Calculated properties

At the r2SCAN level, the N_O defect in Mg2HfO4 (space group Fd-3m, No. 227) (3.12% N doping) shows a cell parameter a of 8.595 Å, a ⟨d⟩ from the doped site to its 4 NNs of 2.139 Å and a change in cell volume per atom of 0.458 %. At the r2SCAN level, hexagonal VSi2 shows a cell parameter a of 4.532 Å, a lattice constant c of 6.321 Å, a density ρ of 4.746 g/cm³, an average nearest-neighbor distance ⟨dNN⟩ of 2.472 Å and a minimum interatomic distance of 2.463 Å. In the lab, VSi2 (P6222) shows a = 4.572, c = 6.373 Å (C40) and a density of 4.71 g/cm³ (C40, calculated from X-ray cell).